Calculated properties

A Ga atom (bonded to 4 O at 1.84 to 1.88 Å) in amorphous InGaZnO<sub>4</sub> with a low mass density of 5.24 g cm⁻³ (defect-free, quenched sample 8) was studied in LAK on r2SCAN geometries (remark: such values missed their lab check; a learned potential made the glass), where its quadrupole coupling C_Q of ⁷¹Ga equals 11.1 MHz.